Simulation summary

- Cu<sub>5</sub>Te<sub>2</sub>S<sub>2</sub> (C2/m, monoclinic): DFT (r2SCAN) product of resistivity and electron mean free path along the least favourable axis 77.4 ×10⁻¹⁶ Ω m²